Calculated properties

Q: What does r2SCAN with semicore states give for an In atom (bonded to 6 O at 2.01 to 2.40 Å) in amorphous In-Ga-Zn oxide (In:Ga:Zn = 10:1:1) (defect-free, quenched sample 7) (remark: such values missed their lab check, which had only other elements; a learned potential made the glass)?
A: The C_Q (e²qQ/h) of ¹¹⁵In is 264 MHz.

Task: estimate the r2SCAN meta-GGA result for an In atom (bonded to 5 O; 3.21 Å from the defect) at interstitial H (charge -1; as a hydroxyl; nearest metals Ga at 2.4 Å, In at 2.7 Å, In at 2.8 Å, Ga at 2.8 Å and In at 3.0 Å) in amorphous In-Ga oxide (In:Ga = 2:1) (remark: such values missed their lab check, which had only other elements; a learned potential made the glass; it may ionize in a larger cell; metals trap two of the electrons, and in HSE06 such forms are almost never as stable as charge +1; the sign means little, as η is near 1).
Answer: C_Q (e²qQ/h) of ¹¹⁵In -116 MHz and EFG tensor asymmetry 0.92

Q: What does r2SCAN meta-GGA give for an In atom (bonded to 5 O; 3.37 Å from the defect) at an O vacancy with one H 3.9 Å away (charge -1; as H on metal; the missing O was bonded to 2 In and 1 Zn; the metals nearest to the vacant site are Ga at 1.1 Å, Zn at 1.8 Å, Zn at 2.0 Å, In at 3.3 Å and Zn at 3.4 Å) in non-crystalline In–Ga–Zn oxide with [In]:[Ga]:[Zn] = 3:1:1 (remark: such values missed their lab check, which had only other elements; a learned potential made the glass; it may ionize in a larger cell; metals trap two of the electrons, and in HSE06 such forms are almost never as stable as charge +1)?
A: The C_Q (e²qQ/h) of ¹¹⁵In is 222 MHz and the EFG tensor asymmetry is 0.72.

Q: What does LAK on r2SCAN geometries give for an In atom (bonded to 5 O; 2.86 Å from the defect) at an O vacancy (charge +2; the missing O was bonded to 1 In and 3 Zn; nearest metals Zn at 2.0 Å, Zn at 2.1 Å, Zn at 2.5 Å, In at 2.8 Å and In at 2.9 Å) in indium zinc oxide (amorphous, 1 In per 2 Zn) (remark: such values missed their lab check, which had only other elements; a learned potential made the glass; includes a lasting rearrangement of the glass; the sign means little, as η is near 1)?
A: The C_Q (e²qQ/h) of ¹¹⁵In is -160 MHz.

Q: What does HSE06 on r2SCAN geometries give for an In atom (bonded to 6 O; 2.44 Å from the defect) at interstitial H (charge -1; as a hydroxyl; nearest metals In at 2.4 Å, In at 2.5 Å, In at 2.6 Å, Zn at 2.6 Å and In at 2.9 Å) in indium zinc oxide (amorphous, 2 In per 1 Zn) (remark: such values missed their lab check, which had only other elements; a learned potential made the glass; the structure isn't a minimum in HSE06; it may ionize in a larger cell; metals trap two of the electrons, and in HSE06 such forms are almost never as stable as charge +1; includes a lasting rearrangement of the glass)?
A: The C_Q (e²qQ/h) of ¹¹⁵In is -94 MHz.

Task: estimate the r2SCAN meta-GGA result for an In atom (bonded to 5 O; to 6 O without the defect; 2.43 Å from the defect) at interstitial H (charge -1; as a hydroxyl; nearest metals Ga at 2.3 Å, In at 2.4 Å, Ga at 2.6 Å, In at 2.6 Å and In at 3.4 Å) in amorphous In-Ga oxide (In:Ga = 3:1) (remark: such values missed their lab check, which had only other elements; a learned potential made the glass; it may ionize in a larger cell; metals trap two of the electrons, and in HSE06 such forms are almost never as stable as charge +1).
Answer: C_Q (e²qQ/h) of ¹¹⁵In 313 MHz and EFG tensor asymmetry 0.13

Task: estimate the r2SCAN with semicore states result for an In atom (bonded to 6 O at 2.11 to 2.23 Å) in indium gallium oxide (amorphous, 1 In per 5 Ga) (undefected host, quenched structure no. 3) (remark: such values missed their lab check, which had only other elements; a learned potential made the glass).
Answer: C_Q (e²qQ/h) of ¹¹⁵In -79 MHz

Q: What does HSE06 on r2SCAN geometries give for an In atom (bonded to 5 O; 3.44 Å from the defect) at interstitial H (charge +1; as a hydroxyl; nearest metals Zn at 2.4 Å, Ga at 2.6 Å, Zn at 2.6 Å, Zn at 2.7 Å and In at 2.8 Å) in amorphous In-Ga-Zn oxide (In:Ga:Zn = 5:1:6) (remark: such values missed their lab check, which had only other elements; a learned potential made the glass)?
A: The C_Q (e²qQ/h) of ¹¹⁵In is 142 MHz.

Q: What does LAK on r2SCAN geometries give for an In atom (neighbours O at 2.12, 2.16, 2.19, 2.20 and 2.21 Å; H at 1.80 Å; nearest metal In at 2.96 Å; 1.8 Å from the defect) at an O vacancy holding two H (charge 0; as two H on metals; the missing O was bonded to 4 In; nearest metals In at 2.1 Å, In at 2.2 Å, In at 2.3 Å, In at 2.4 Å and Ga at 3.2 Å) in amorphous In-Ga-Zn oxide (In:Ga:Zn = 4:1:1) (remark: such values missed their lab check, which had only other elements; a learned potential made the glass)?
A: The C_Q (e²qQ/h) of ¹¹⁵In is -179 MHz and the EFG tensor asymmetry is 0.30.

Q: What does LAK on r2SCAN geometries give for an In atom (bonded to 6 O; 3.95 Å from the defect) at an O vacancy holding one H (charge +1; as H on metal; the missing O was bonded to 3 Ga; nearest metals Ga at 1.7 Å, Ga at 1.9 Å, Ga at 2.4 Å, Ga at 3.6 Å and Ga at 3.8 Å) in non-crystalline In–Ga–Zn oxide with [In]:[Ga]:[Zn] = 1:4:1 (remark: such values missed their lab check, which had only other elements; a learned potential made the glass)?
A: The C_Q (e²qQ/h) of ¹¹⁵In is 194 MHz.

Q: What does r2SCAN with semicore states give for an In atom (bonded to 6 O at 2.08 to 2.33 Å) in indium gallium oxide (amorphous, 1 In per 2 Ga) (undefected host, quenched structure no. 3) (remark: such values missed their lab check, which had only other elements; a learned potential made the glass; the sign means little, as η is near 1)?
A: The C_Q (e²qQ/h) of ¹¹⁵In is 262 MHz.

Q: What does r2SCAN meta-GGA give for an In atom (bonded to 6 O; 3.89 Å from the defect) at an O vacancy holding one H (charge +1; as H on metal; the missing O was bonded to 1 In, 2 Ga and 1 Zn; nearest metals Ga at 1.8 Å, Zn at 2.2 Å, In at 2.4 Å, Ga at 3.1 Å and Zn at 3.5 Å) in non-crystalline In–Ga–Zn oxide with [In]:[Ga]:[Zn] = 2:3:1 (remark: such values missed their lab check, which had only other elements; a learned potential made the glass; includes a lasting rearrangement of the glass)?
A: The C_Q (e²qQ/h) of ¹¹⁵In is 210 MHz and the EFG tensor asymmetry is 0.36.

Task: estimate the HSE06 on r2SCAN geometries result for an In atom (with a share of the trapped electrons; neighbours O at 2.14, 2.17, 2.19, 2.21 and 2.32 Å; nearest metal In at 3.00 Å; 2.94 Å from the defect) at interstitial H (charge -1; as a hydroxyl; nearest metals In at 2.3 Å, In at 2.6 Å, In at 2.7 Å, In at 2.9 Å and In at 3.0 Å) in In<sub>2</sub>O<sub>3</sub> in the amorphous phase (remark: such values missed their lab check, which had only other elements; a learned potential made the glass; metals trap two of the electrons, and in HSE06 such forms are almost never as stable as charge +1; includes a lasting rearrangement of the glass).
Answer: C_Q (e²qQ/h) of ¹¹⁵In -146 MHz and EFG tensor asymmetry 0.84

Task: estimate the LAK on r2SCAN geometries result for an In atom (bonded to 6 O; 2.87 Å from the defect) at interstitial H (charge -1; as a hydroxyl; nearest metals In at 2.6 Å, Zn at 2.6 Å, In at 2.6 Å, In at 2.9 Å and Zn at 2.9 Å) in indium zinc oxide (amorphous, 1 In per 1 Zn) (remark: such values missed their lab check, which had only other elements; a learned potential made the glass; metals trap two of the electrons, and in HSE06 such forms are almost never as stable as charge +1; includes a lasting rearrangement of the glass).
Answer: C_Q (e²qQ/h) of ¹¹⁵In -205 MHz

Q: What does r2SCAN meta-GGA give for an In atom (bonded to 6 O; 3.66 Å from the defect) at interstitial H (charge +1; as a hydroxyl; nearest metals Zn at 2.4 Å, In at 2.6 Å, In at 2.7 Å, In at 3.0 Å and In at 3.1 Å) in indium zinc oxide (amorphous, 5 In per 1 Zn) (remark: such values missed their lab check, which had only other elements; a learned potential made the glass)?
A: The C_Q (e²qQ/h) of ¹¹⁵In is -295 MHz and the EFG tensor asymmetry is 0.43.

Task: estimate the LAK on r2SCAN geometries result for an In atom (bonded to 5 O; to 6 O without the defect; 2.42 Å from the defect) at an O vacancy (charge +2; the missing O was bonded to 2 In and 2 Zn; nearest metals Zn at 2.3 Å, Zn at 2.4 Å, In at 2.4 Å, In at 2.7 Å and Zn at 2.9 Å) in amorphous In-Zn oxide (In:Zn = 1:5) (remark: such values missed their lab check, which had only other elements; a learned potential made the glass).
Answer: C_Q (e²qQ/h) of ¹¹⁵In 174 MHz

Task: estimate the LAK on r2SCAN geometries result for an In atom (bonded to 5 O; to 6 O without the defect; 3.64 Å from the defect) at interstitial H (charge +1; as a hydroxyl; nearest metals Ga at 2.5 Å, In at 2.7 Å, Zn at 2.8 Å, Ga at 3.1 Å and In at 3.1 Å) in non-crystalline In–Ga–Zn oxide with [In]:[Ga]:[Zn] = 3:2:1 (remark: such values missed their lab check, which had only other elements; a learned potential made the glass; includes a lasting rearrangement of the glass).
Answer: C_Q (e²qQ/h) of ¹¹⁵In -329 MHz

Q: What does LAK on r2SCAN geometries give for an In atom (neighbours O at 2.07, 2.10, 2.17, 2.17 and 2.41 Å; nearest metal Zn at 3.06 Å; 2.32 Å from the defect) at an O vacancy (charge +2; the missing O was bonded to 2 In and 1 Ga; nearest metals Ga at 2.1 Å, In at 2.3 Å, In at 3.2 Å, In at 3.2 Å and Zn at 4.0 Å) in low-density amorphous structure of InGaZnO<sub>4</sub> at 4.75 grams per cubic centimetre (remark: such values missed their lab check, which had only other elements; a learned potential made the glass; includes a lasting rearrangement of the glass)?
A: The C_Q (e²qQ/h) of ¹¹⁵In is 254 MHz and the EFG tensor asymmetry is 0.43.

Q: What does LAK on r2SCAN geometries give for an In atom (bonded to 5 O and 1 H; to 6 O without the defect; 2.01 Å from the defect) at an O vacancy holding one H (charge -1; as H on metal; the missing O was bonded to 3 In and 1 Ga; nearest metals Ga at 1.7 Å, In at 2.0 Å, In at 2.4 Å, In at 2.7 Å and In at 2.9 Å) in amorphous In-Ga oxide (In:Ga = 1:1) (remark: such values missed their lab check, which had only other elements; a learned potential made the glass; the structure isn't a minimum in HSE06; it may ionize in a larger cell; metals trap two of the electrons, and in HSE06 such forms are almost never as stable as charge +1)?
A: The C_Q (e²qQ/h) of ¹¹⁵In is 115 MHz.

Task: estimate the LAK on r2SCAN geometries result for an In atom (bonded to 5 O at 2.04 to 2.19 Å) in non-crystalline In–Ga–Zn oxide with [In]:[Ga]:[Zn] = 1:2:1 (undefected host, quenched structure no. 8) (remark: such values missed their lab check, which had only other elements; a learned potential made the glass).
Answer: C_Q (e²qQ/h) of ¹¹⁵In 285 MHz

Q: What does HSE06 on r2SCAN geometries give for an In atom (bonded to 5 O; 3.83 Å from the defect) at an O vacancy (charge +2; the missing O was bonded to 1 In and 3 Zn; nearest metals Zn at 1.8 Å, Zn at 2.0 Å, Zn at 2.2 Å, In at 2.4 Å and Ga at 3.5 Å) in non-crystalline In–Ga–Zn oxide with [In]:[Ga]:[Zn] = 1:1:4 (remark: such values missed their lab check, which had only other elements; a learned potential made the glass)?
A: The C_Q (e²qQ/h) of ¹¹⁵In is 279 MHz.

Task: estimate the LAK on r2SCAN geometries result for an In atom (bonded to 6 O; 3.63 Å from the defect) at interstitial H (charge -1; as a hydroxyl; nearest metals Ga at 2.4 Å, In at 2.5 Å, Ga at 2.7 Å, Zn at 2.7 Å and In at 2.7 Å) in non-crystalline In–Ga–Zn oxide with [In]:[Ga]:[Zn] = 2:1:1 (remark: such values missed their lab check, which had only other elements; a learned potential made the glass; metals trap two of the electrons, and in HSE06 such forms are almost never as stable as charge +1; includes a lasting rearrangement of the glass).
Answer: C_Q (e²qQ/h) of ¹¹⁵In 43 MHz

Q: What does r2SCAN meta-GGA give for an In atom (bonded to 5 O; 3.53 Å from the defect) at an O vacancy (charge 0; the missing O was bonded to 1 Ga and 2 Zn; nearest metals Ga at 1.4 Å, Zn at 1.5 Å, Zn at 2.1 Å, Zn at 3.1 Å and In at 3.5 Å) in non-crystalline In–Ga–Zn oxide with [In]:[Ga]:[Zn] = 2:1:3 (remark: such values missed their lab check, which had only other elements; a learned potential made the glass)?
A: The C_Q (e²qQ/h) of ¹¹⁵In is -291 MHz and the EFG tensor asymmetry is 0.62.

Task: estimate the r2SCAN meta-GGA result for an In atom (bonded to 5 O and 1 H; to 6 O without the defect; 1.89 Å from the defect) at interstitial H (charge -1; as H on metal; nearest metals Zn at 1.7 Å, In at 1.9 Å, Zn at 2.5 Å, Ga at 2.9 Å and In at 3.2 Å) in amorphous In-Ga-Zn oxide (In:Ga:Zn = 5:1:3) (remark: such values missed their lab check, which had only other elements; a learned potential made the glass; usually not the lowest form at this charge).
Answer: C_Q (e²qQ/h) of ¹¹⁵In -204 MHz and EFG tensor asymmetry 0.80

Task: estimate the HSE06 on r2SCAN geometries result for an In atom (bonded to 6 O; 2.44 Å from the defect) at an O vacancy (charge +2; the missing O was bonded to 4 In; nearest metals In at 2.3 Å, In at 2.4 Å, In at 2.4 Å, Zn at 2.8 Å and In at 3.3 Å) in non-crystalline In–Ga–Zn oxide with [In]:[Ga]:[Zn] = 1:1:2 (remark: such values missed their lab check, which had only other elements; a learned potential made the glass; includes a lasting rearrangement of the glass; the sign means little, as η is near 1).
Answer: C_Q (e²qQ/h) of ¹¹⁵In -233 MHz